AgGaSi5 (P4/mmm)
functional: MACE-MPA-0 (machine-learned potential)
volume: 17.3 Å³ per atom

monoclinic Sr₄CdCuP₂As₂ (Pm)
functional: TASK
density of states within about 0.2 eV of the Fermi level: 0.355 states/eV per atom